Simulation summary

LiNbO3-type MgTiO3 (R3c) by mTASK => harmonic average of the effective mass of holes over crystal directions 2.095 mₑ
Co2 Ga1 Ge1 (Fm$\bar{3}$m), +1.5% isotropic strain within the (001) plane by HSEsol => density of states within about 0.2 eV of the Fermi energy 0.250 states/eV per atom, spin polarization near the Fermi level -4.50 %, highest spin magnetic moment among all atomic sites 1.056 μ_B, ΔE vs. the undeformed cell 3.928 meV atom⁻¹, mean in-plane stress σ$_∥$ (positive = tensile) 4.090 GPa
L21 MnCo$_2$Al by AM05 => density of states within about 0.2 eV of the Fermi energy 0.546 states/eV per atom, average Fermi velocity 1.568 10⁵ m/s, spin polarization near the Fermi level 81.06 %, highest spin magnetic moment among all atomic sites 2.613 μ_B
half-Heusler TiIrAs by PBEsol => formation energy -0.82 eV/atom
CdPt2Si2 (C2/m) by rev-vdW-DF2 => lowest ω$_{opt}$(Γ) (< 0 if imaginary) 70.33 cm⁻¹
Cd1 O3 Sr2 (Imm2) by PBEsol => maximum distance from Cd to its first-shell neighbors 2.522 Å
Lu1 N3 W1 (P2$_1$/m) by PBEsol => v$_t$ (polycrystal) 2.218 km/s, Debye temperature from elastic constants 300.5 K
Hf1 Pt1 Se6 Zr1 (P3m1) by rVV10 => V/N 24.7 Å³/atom
Al1 As1 Ga2 P2 (Cm) by LDA => harmonic average of the effective mass of holes over crystal directions 0.214 mₑ, modulus of rigidity (Hill average) 48.23 GPa, E$_{Hill}$ 122.0 GPa, Poisson's ratio from the Hill-averaged bulk and shear moduli 0.264, Vickers hardness (empirical model) 7.283 GPa
Mo5 Nb1 Pt2 (P$\bar{4}$m2) by PET-OMat-S (machine-learned potential) => stiffness matrix element C44 52.14 GPa, Poisson's ratio from the Hill-averaged bulk and shear moduli 0.357, longitudinal wave speed c$_L$ in a polycrystal 5.211 km/s, v$_t$ (polycrystal) 2.454 km/s, Debye temperature from elastic constants 326.4 K
As1 Ga1 Na1 (C2/m), -3% isotropic strain within the (001) plane by HSE06 => maximum distance from As to its first-shell neighbors 3.068 Å, out-of-plane strain normal to (001) 2.808 %
Ag3 Pt1 (Pm$\bar{3}$m), pressurized to 4 GPa by vdW-DF2 => lowest ω$_{opt}$(Γ) (< 0 if imaginary) 95.37 cm⁻¹